DFT results

According to r2SCAN, MnP-type NiSi (Pnma) has a work of adhesion to Al(001) by r2SCAN of 2.21 J/m².